1. Rb2NaBiAt6 (space group Fm-3m): r²SCAN+rVV10 calculated band gap 1.85 eV
2. Rb2Mg5As4 (space group Cmcm), C on As's site, site 8g at 0.16 0.75 0.25, in the growth that favours it most: r²SCAN+rVV10 with HSE06 band edges (remark: further charges may be stable) formation energy with Fermi level at valence band top (charge +1) 2.78 eV, formation energy with Fermi level at valence band top (charge 0) 2.65 eV, formation energy with Fermi level at valence band top (charge -1) 3.35 eV
3. copper phosphide (CuP$_2$) (space group P2$_1$/c, monoclinic): DFT (r2SCAN) energy above hull 0.0 meV/atom, cohesive energy 3.72 eV/atom, density 4.35 g/cm³; vs experiment: density = 4.2 g/cm³ (CuP2 type, 298 K)
4. (110) Al$_2$O$_6$Te surface (space group P4$_2$/mnm, tetragonal), terminated by 3 O, with Al$_4$Te$_2$O$_6$ beneath: DFT (r2SCAN) filled surface states above valence top 1.29 eV, empty surface states below conduction bottom 1.55 eV, tensile surface stress averaged over directions 1.0 N/m